Calculated properties

[HISS] monoclinic ordered Hf0.2Ti0.8C in C2/m, (100) face, slab thickness = 8.9 Å: calculated band gap = 0.0 eV